r2SCAN run on Ge (Fd-3m), in tension along [221], other stresses relaxed finished: length of the most stretched Ge–Ge bond at 0% tensile strain = 2.460 angstrom, length of the most stretched Ge–Ge bond at 1% tensile strain = 2.474 angstrom, length of the most stretched Ge–Ge bond at 2.5% tensile strain = 2.496 angstrom, length of the most stretched Ge–Ge bond at 5% tensile strain = 2.533 angstrom, length of the most stretched Ge–Ge bond at 7.5% tensile strain = 2.574 angstrom, length of the most stretched Ge–Ge bond at 10% tensile strain = 2.620 angstrom